Calculated properties

W2AuPd3 (space group Pmm2), under uniaxial strain of +2.4% in the [001] direction; r2SCAN; a-axis lattice constant 2.770 Å; lattice constant b 3.945 Å; c 8.442 Å; density 15.91 g/cm^3; nearest-neighbor distance averaged over all atoms 2.751 Å; shortest center-to-vertex distance in the Pd coordination polyhedron 2.740 Å
GeSi7C2 (space group R3m), P = 2 GPa; r2SCAN; a-axis lattice constant 3.548 Å; c 44.35 Å; density 3.021 g/cm^3; nearest-neighbor distance averaged over all atoms 2.112 Å; shortest center-to-vertex distance in the C coordination polyhedron 1.892 Å; first-shell C bond distance (max.) 2.136 Å